BaAg2SnSe4 [I222, No. 23]
functional: r2SCAN+rVV10
formation energy: -0.86 eV/atom

Ba2P2Se6 [P2_1/c, No. 14]
functional: r2SCAN+rVV10
formation energy: -1.22 eV/atom

Ba4SbPO [I4mm, No. 107]
functional: r2SCAN+rVV10
formation energy: -1.77 eV/atom

Y2SeS2 [Immm, No. 71]
functional: r2SCAN+rVV10
formation energy: -2.34 eV/atom

alpha-MnS
functional: r²SCAN
formation energy: -1.08 eV/atom
expt.: formation enthalpy = -204.2 kJ/mol (298 K)

pyrite-type PdN2
functional: r²SCAN
formation energy: 0.42 eV/atom

SrSn2As2 [R-3m, No. 166]
functional: r2SCAN+rVV10
formation energy: -0.66 eV/atom

Ni2As2O7 [P1, No. 1]
functional: r2SCAN+U
formation energy: -1.39 eV/atom

Ag2HgGeTe4 [I-4, No. 82]
functional: r2SCAN+rVV10
formation energy: -0.09 eV/atom

YbBi2O4Cl [P4/mmm, No. 123]
functional: r²SCAN
formation energy: -2.10 eV/atom

Cs2Al2Sb2O7 [P-3m1, No. 164]
functional: r²SCAN
formation energy: -2.33 eV/atom

cubic double perovskite Ba2MgWO6
functional: r²SCAN
formation energy: -3.01 eV/atom

BaGeN2 [Cmce, No. 64]
functional: r²SCAN
formation energy: -0.69 eV/atom

KNpO2(NO3)3 [C2/c, No. 15]
functional: r²SCAN
formation energy: -1.22 eV/atom

KNaEuTaO5 [P4/nmm, No. 129]
functional: r²SCAN
formation energy: -2.82 eV/atom

HgIn4As4Se [R3m]
functional: r2SCAN+rVV10
formation energy: -0.34 eV/atom

BaGe4O9 [P321]
functional: r²SCAN
formation energy: -2.10 eV/atom

Sr3Ta2VO9 [P-3m1, No. 164]
functional: r2SCAN+U
formation energy: -3.29 eV/atom

Tl2Sr(SeO4)2 [R-3m]
functional: r²SCAN
formation energy: -1.35 eV/atom

α-Sr2P2O7
functional: r²SCAN
formation energy: -3.02 eV/atom

TiVO4 [Cm]
functional: r2SCAN+U
formation energy: -2.85 eV/atom

GaCr3VSe8 [R3m, No. 160]
functional: r²SCAN
formation energy: -0.82 eV/atom

CuScHfS4 [Imma, No. 74]
functional: r²SCAN
formation energy: -1.66 eV/atom

ordered Hg0.5Zn0.5O [R-3m, No. 166]
functional: r²SCAN
formation energy: -0.96 eV/atom

Ba2SnSe3F2 [Pnma]
functional: r2SCAN+rVV10
formation energy: -2.43 eV/atom

Cu2HgGeTe2Se2 [C2]
functional: r2SCAN+rVV10
formation energy: -0.20 eV/atom

Ta2Te [P4/nmm, No. 129]
functional: r2SCAN+rVV10
formation energy: -0.26 eV/atom

Mg4TeSe2S [P-4m2, No. 115]
functional: r2SCAN+rVV10
formation energy: -1.37 eV/atom

Mg2Ti3O8 [P6_3mc, No. 186]
functional: r²SCAN
formation energy: -3.21 eV/atom

In2S5 [Cc, No. 9]
functional: r2SCAN+rVV10
formation energy: -0.48 eV/atom

SrNb2O6 [C2/m, No. 12]
functional: r²SCAN
formation energy: -3.11 eV/atom

Cd4BeTe5 [I-4, No. 82]
functional: r2SCAN+rVV10
formation energy: -0.49 eV/atom